DFT results

## tetragonal Hf5BN4 [#87], Sn in dilute solid solution
DFT (r2SCAN) results
solution energy of Sn on the N site: 6.40 eV
solution energy of Sn on the N site at saturation: 7.07 eV
Sn_N defect relaxation volume ΔV_rel: 23.0 Å3